{"compound": "Si dangling bond with two Si and one O back bonds near the Si(001)/Al2O3 interface", "system": "0.6 Å into the Si from interface 1, the upper (001) face of Si against Al2O3, total charge 0, reaction: Si-H + H′2 → Si-H′ + HH′", "method": "HSE06 hybrid DFT", "remark": "one path at one site in one model; this method missed its lab check", "initial-state energy relative to the isolated neutral passivated site and gas-phase H2 [eV]": 0.21, "E_TS − [E(neutral passivated site) + E(H2, gas)] [eV]": 2.31, "energy of the reaction end point, taking the isolated charge-neutral passivated site plus H2(g) as zero [eV]": 0.21}